DFT results

1. Sr3NiN2O (P4/mmm), +1.5% biaxial strain in the (001) plane: PBEsol (remark: doubtful: the gap is so narrow that the bands may be inverted) reciprocal of the direction-averaged inverse hole effective mass 0.832 m₀
2. Ta2Se5 (Pmmn), -2% biaxial strain in the (001) plane: GLLB-SC (remark: doubtful) reciprocal of the direction-averaged inverse hole effective mass 0.636 m₀
3. Hf2TiSe6 (No. 12): r2SCAN+D3(BJ) lattice parameter a 13.85 Å, b 3.685 Å, length of lattice vector c 8.858 Å, density 6.735 g/cm3, ⟨dNN⟩ 2.605 Å, lattice angle β of the conventional cell 106.6 deg
4. MgPbP2 (I-42d), +2.4% uniaxial strain along [001]: GLLB-SC effective mass of electrons 0.12 m₀
5. La2Cu3Al4Ge (No. 115): PET-OMat-S (machine-learned potential) (remark: without LO-TO splitting) highest-frequency Γ mode without LO–TO splitting 297 cm-1
6. Pd2AlPb (P21/c): vdW-DF3-opt1 calculated band gap Eg 0.00 eV
7. CaSe2 (No. 33): PBEsol E_f -1.29 eV atom⁻¹
8. Cu5Zn2Ga (No. 139), +3.6% [110] uniaxial strain: r2SCAN V/N 12.4 Å³/atom